First-principles data

[LAK ΔSCF on r2SCAN geometries] low-density amorphous InGaZnO4 (5.24 g/cm³), In atom (neighbours O at 2.10, 2.12, 2.13, 2.13 and 2.20 Å; nearest metal Ga at 2.91 Å; 2.89 Å from the defect) at interstitial H (charge +1; as a hydroxyl; nearest metals In at 2.6 Å, In at 2.6 Å, In at 2.9 Å, Ga at 3.1 Å and In at 3.1 Å) (remark: not checked against measurements; a learned potential made the glass; without the cell's charged background, about 0.2 eV higher per unit of positive charge): ΔE_B(In 3d) with respect to the pristine-film In average = 0.31 eV